Simulation summary

Ir2Si (space group Fm-3m) was studied in r²SCAN, where its bare conduction-electron plasma energy Ep equals 9.16 eV, its lowest plasmon energy equals 3.85 eV, its above-plasmon transparency window width equals 0.00 eV, its negative of the ratio of the real to the imaginary part of the permittivity at 633 nm equals 1.5, its opaque-surface solar absorptance α_sol equals 20 % and its daylight transmittance of a 10 nm film equals 40 %.

Ba₂LaPd₄Sn₃ intermetallic (space group P4̄m2, tetragonal) was studied in r²SCAN, where its bare conduction-electron plasma energy Ep equals 2.87 eV, its smallest eigenvalue of the unscreened plasma frequency tensor equals 1.44 eV, its lowest plasmon energy equals 11.60 eV, its negative of the ratio of the real to the imaginary part of the permittivity at 633 nm equals 0.09, its opaque-surface solar absorptance α_sol equals 47 % and its daylight transmittance of a 10 nm film equals 39 %.

V₄MnRu₃ intermetallic (space group P4/mmm, tetragonal) was studied in r²SCAN, where its bare conduction-electron plasma energy Ep equals 4.95 eV, its smallest eigenvalue of the unscreened plasma frequency tensor equals 3.99 eV, its lowest plasmon energy equals 10.86 eV, its opaque-surface solar absorptance α_sol equals 38 %, its daylight transmittance of a 10 nm film equals 14 % and its width of the hyperbolic region equals 0.00 eV.

Within r2SCAN+rVV10, Pt₂Te₂Se (space group R3̄m, rhombohedral) is found to have a bare conduction-electron plasma energy Ep of 3.44 eV, a smallest eigenvalue of the unscreened plasma frequency tensor of 2.29 eV, a lowest plasmon energy of 19.79 eV, a negative of the ratio of the real to the imaginary part of the permittivity at 633 nm of 0.38, an opaque-surface solar absorptance α_sol of 37 % and a daylight transmittance of a 10 nm film of 23 %.

CaAu₄Zn intermetallic (space group Cmcm, orthorhombic) was studied in r²SCAN, where its bare conduction-electron plasma energy Ep equals 5.73 eV, its smallest eigenvalue of the unscreened plasma frequency tensor equals 5.37 eV, its negative of the ratio of the real to the imaginary part of the permittivity at 633 nm equals 1.5, its opaque-surface solar absorptance α_sol equals 24 %, its daylight transmittance of a 10 nm film equals 35 % and its width of the hyperbolic region equals 0.00 eV.

Within r²SCAN, Fe₂PtGa intermetallic (space group P4/mmm, tetragonal) is found to have a bare conduction-electron plasma energy Ep of 5.10 eV, a smallest eigenvalue of the unscreened plasma frequency tensor of 4.04 eV, a lowest plasmon energy of 17.37 eV, a negative of the ratio of the real to the imaginary part of the permittivity at 633 nm of 0.27, an opaque-surface solar absorptance α_sol of 38 % and a daylight transmittance of a 10 nm film of 24 %.

the scandium iron ruthenium phosphide ScFeRuP₂ (space group I4̄m2, tetragonal) was studied in r²SCAN, where its bare conduction-electron plasma energy Ep equals 4.05 eV, its smallest eigenvalue of the unscreened plasma frequency tensor equals 3.53 eV, its lowest plasmon energy equals 20.19 eV, its opaque-surface solar absorptance α_sol equals 48 %, its daylight transmittance of a 10 nm film equals 32 % and its width of the hyperbolic region equals 0.00 eV.

Within r²SCAN, La₃Cu₂AgIn₃ intermetallic (space group P6̄2m, hexagonal) is found to have a bare conduction-electron plasma energy Ep of 2.57 eV, a smallest eigenvalue of the unscreened plasma frequency tensor of 2.21 eV, a lowest plasmon energy of 11.81 eV, an opaque-surface solar absorptance α_sol of 41 %, a daylight transmittance of a 10 nm film of 20 % and a width of the hyperbolic region of 0.00 eV.

Within r2SCAN+rVV10, Ba2PtP2 (space group C2/m) is found to have a bare conduction-electron plasma energy Ep of 2.30 eV, a smallest eigenvalue of the unscreened plasma frequency tensor of 0.88 eV, a lowest plasmon energy of 11.67 eV, an opaque-surface solar absorptance α_sol of 61 %, a daylight transmittance of a 10 nm film of 47 % and a width of the hyperbolic region of 0.12 eV.

Y4NiCu3 (space group Pm) was studied in r²SCAN, where its bare conduction-electron plasma energy Ep equals 2.88 eV, its smallest eigenvalue of the unscreened plasma frequency tensor equals 2.77 eV, its lowest plasmon energy equals 12.79 eV, its negative of the ratio of the real to the imaginary part of the permittivity at 633 nm equals 0.38, its opaque-surface solar absorptance α_sol equals 39 % and its daylight transmittance of a 10 nm film equals 32 %.

ScNiPtZn intermetallic (space group I4̄m2, tetragonal) was studied in r²SCAN, where its bare conduction-electron plasma energy Ep equals 5.05 eV, its smallest eigenvalue of the unscreened plasma frequency tensor equals 3.51 eV, its lowest plasmon energy equals 13.54 eV, its negative of the ratio of the real to the imaginary part of the permittivity at 633 nm equals 0.20, its opaque-surface solar absorptance α_sol equals 40 % and its daylight transmittance of a 10 nm film equals 26 %.

Within r²SCAN, CrPt₂Au intermetallic (space group P4/mmm, tetragonal) is found to have a bare conduction-electron plasma energy Ep of 5.12 eV, a smallest eigenvalue of the unscreened plasma frequency tensor of 4.86 eV, a lowest plasmon energy of 21.95 eV, an opaque-surface solar absorptance α_sol of 36 %, a daylight transmittance of a 10 nm film of 13 % and a width of the hyperbolic region of 0.00 eV.

Within r²SCAN, Sc₂Zn₂Ga intermetallic (space group P4/mbm, tetragonal) is found to have a bare conduction-electron plasma energy Ep of 4.05 eV, a smallest eigenvalue of the unscreened plasma frequency tensor of 3.95 eV, a lowest plasmon energy of 13.95 eV, a negative of the ratio of the real to the imaginary part of the permittivity at 633 nm of 0.17, an opaque-surface solar absorptance α_sol of 41 % and a daylight transmittance of a 10 nm film of 26 %.

Within r²SCAN, LaCu₂In₂ intermetallic (space group I4/mmm, tetragonal) is found to have a bare conduction-electron plasma energy Ep of 5.29 eV, a smallest eigenvalue of the unscreened plasma frequency tensor of 4.35 eV, a lowest plasmon energy of 12.06 eV, a negative of the ratio of the real to the imaginary part of the permittivity at 633 nm of 0.32, an opaque-surface solar absorptance α_sol of 39 % and a daylight transmittance of a 10 nm film of 34 %.

LaAl₄ intermetallic (space group I4/mmm, tetragonal) was studied in r²SCAN, where its bare conduction-electron plasma energy Ep equals 5.05 eV, its smallest eigenvalue of the unscreened plasma frequency tensor equals 4.85 eV, its lowest plasmon energy equals 13.38 eV, its negative of the ratio of the real to the imaginary part of the permittivity at 633 nm equals 0.12, its opaque-surface solar absorptance α_sol equals 35 % and its daylight transmittance of a 10 nm film equals 18 %.

Within r²SCAN, Zr₃RhZn₂ intermetallic (space group P4/mmm, tetragonal) is found to have a bare conduction-electron plasma energy Ep of 3.43 eV, a smallest eigenvalue of the unscreened plasma frequency tensor of 2.79 eV, a lowest plasmon energy of 15.09 eV, a negative of the ratio of the real to the imaginary part of the permittivity at 633 nm of 0.27, an opaque-surface solar absorptance α_sol of 41 % and a daylight transmittance of a 10 nm film of 25 %.